Computed values

HSE06 hybrid DFT predicts that RbCo2F6 (C2/m) has a magnitude of the largest Co magnetic moment within atomic spheres of 2.96 μ_B and a magnitude of the largest F magnetic moment within atomic spheres of 0.14 μ_B.
HSE06 hybrid DFT predicts that RbPuSiS4 (P-1) has a computed VBM–CBM gap of 2.89 eV.
r2SCAN meta-GGA predicts that Ca2ScRh4As3 (P-4m2) has a density of states at the Fermi energy of 0.44 per eV per atom.
r2SCAN meta-GGA gives Ni10SnP3 (P-3m1) a reflectance at 450 nm of 45 %, a reflectance at 550 nm of 51 %, a reflectance at 633 nm of 55 % and a reflectance at 650 nm of 56 %.
r2SCAN meta-GGA predicts that Sc3Zr3RuTe2 (P-62m) has an interband part of Im ε(ω) at a photon energy of 0.5 eV of 60, an interband part of Im ε(ω) at a photon energy of 0.75 eV of 49, an interband part of Im ε(ω) at a photon energy of 1 eV of 37, an interband part of Im ε(ω) at a photon energy of 1.25 eV of 29, an interband part of Im ε(ω) at a photon energy of 1.5 eV of 20 and an interband part of Im ε(ω) at a photon energy of 2 eV of 15.
r2SCAN meta-GGA gives VS (Cmcm) a magnetic moment of 0.00 Bohr magnetons per atom.
r2SCAN meta-GGA predicts that ZrSe (Pnma) has a dNN(Zr–Se) of 2.72 Å.
r2SCAN+U predicts that LuNiO3 (P21/c) has a density-of-states mass of conduction electrons of 3.2 mₑ, a CB effective density of states at 300 K of 1.4e+20 per cm³, a CB1–CB2 separation within the CBM spin channel of 0.00 eV, an energy offset to the CBM of the other spin channel of 1.32 eV, an effective hole mass of 0.89 mₑ and a DOS effective mass m*_DOS (holes) of 1.4 mₑ.